Simulation summary

Compound & Space group & Case & Functional & Remark & Result \\
\hline
RbZnAlBr6 & #149 & - & r²SCAN+D3(BJ)+SOC & - & enthalpy of formation -1.50 eV per atom \\
Pt2Ni2CuRu3 & #69 & +2% (001) biaxial strain & HSE06 & - & electronic DOS in a window of about ±0.2 eV centered on the Fermi energy 0.873 states/eV per atom; elastic strain energy 10.00 meV atom⁻¹; direction-averaged in-plane stress σip (positive for tension) 5.712 GPa \\
Zr4SnGe & #74 & - & PET-OMat-S (machine-learned potential) & - & V/N 21.7 A^3/atom \\
In7P6As & R3m & - & optB86b-vdW & doubtful: it includes the strain energy of another functional's geometry & enthalpy of formation -0.19 eV per atom \\
MoRhNi & #194 & - & PBEsol & - & D_calc 10.84 g/cc; mean nearest-neighbor separation 2.478 angstrom; unit-cell parameter a 4.176 angstrom; unit cell dimension c 5.224 angstrom; ⟨d⟩ from the Mo site to its 11 NNs 2.628 angstrom \\
Ga7As6Bi & I-4m2 & - & PBEsol & - & V/N 23.8 A^3/atom \\
GaAlSb2 & #156 & uniaxial strain ε = +2% along [0001] & M08-HX & - & calculated bandgap energy 3.12 eV \\
Cu3Ir & I4/mmm & - & optB88-vdW & - & electronic DOS in a window of about ±0.2 eV centered on the Fermi energy 0.803 states/eV per atom; avg. Fermi velocity vF 2.310 10⁵ m/s \\
ReSTe & #187 & - & rVV10 & - & electronic DOS in a window of about ±0.2 eV centered on the Fermi energy 0.884 states/eV per atom; arithmetic mean of the Voigt and Reuss shear moduli 16.72 GPa; Young's modulus E in the Hill approximation 44.67 GPa; C11 85.58 GPa; C12 54.37 GPa; C13 24.62 GPa \\
HgZn3Se3Te & #160 & - & PBEsol & - & V/N 25.2 A^3/atom \\
SnC & P42/mnm & - & r²SCAN+D3(BJ)-ATM & - & lowest optical phonon frequency at Γ (imaginary shown as negative) 47.83 cm⁻¹ \\
Ta3Ru4Cu & #47 & uniaxial [001] strain of +4.5%, laterally clamped & r2SCAN & - & mean nearest-neighbor separation 2.663 angstrom; minimum first-shell distance around Cu 2.692 angstrom; maximum distance from Cu to its first-shell neighbors 3.230 angstrom \\
Rh2Ni2MgIn3 & Fmmm & - & r2SCAN & - & mean separation ⟨d⟩ between indium and its 8 closest neighbors 2.721 angstrom \\
GaAl2Sb3 & #156 & P = 8 GPa & evGW0@r²SCAN & - & calculated bandgap energy 1.46 eV \\
stannite CZGS & - & -0.5% (001) biaxial strain & PBEsol & without LO-TO splitting & maximum zone-center phonon frequency (no LO-TO splitting) 370 cm⁻¹ \\
YAsO2F2 & P-4m2 & - & PBEsol & - & V/N 12.4 A^3/atom \\
KNa2VO4 & #121 & P = 7.5 GPa & HSE06 & - & unit-cell parameter a 5.604 angstrom; unit cell dimension c 6.784 angstrom; D_calc 3.118 g/cc; mean nearest-neighbor separation 1.948 angstrom; minimum first-shell distance around Na 2.195 angstrom; maximum distance from Na to its first-shell neighbors 2.195 angstrom \\
Cu2GaSi & #123 & cell parameters taken from Ni2GaSi & MS2 & - & electronic DOS in a window of about ±0.2 eV centered on the Fermi energy 0.364 states/eV per atom \\
GaAl5P5As & #8 & - & PET-OMat-S (machine-learned potential) & - & Debye temperature (elastic) 481.1 K \\
ZrTaSi & #189 & cell parameters taken from ZrMoSi & OFR2 & - & electronic DOS in a window of about ±0.2 eV centered on the Fermi energy 0.976 states/eV per atom \\
RbCdInF6 & P312 & - & SevenNet-l3i5 (machine-learned potential) & - & C44 10.00 GPa; Poisson's ratio νH in the Hill approximation 0.325; isotropic aggregate VP 3.217 km s⁻¹; polycrystalline transverse sound velocity 1.639 km s⁻¹; Debye temperature (elastic) 201.0 K \\
Ga4P3Bi & #160 & - & r2SCAN & - & V/N 22.9 A^3/atom \\
W5TaN6 & #156 & - & HSE06 & - & V/N 11.8 A^3/atom \\
La2PtAg & #123 & - & r2SCAN & - & V/N 26.0 A^3/atom \\